DFT results

With HSE06 hybrid DFT, we obtain for Li5Ni3Ti2O10 [P-1] a calculated lowest direct bandgap of 1.96 eV.
Calculations on RbH2SeI [Pmma, #51] with r²SCAN+rVV10 yield a density of states effective mass of holes of 2.3 m_0, an effective density of states at the valence band edge at room temperature of 8.9e+19 cm^-3 and a splitting of the top two valence bands of 0.00 eV.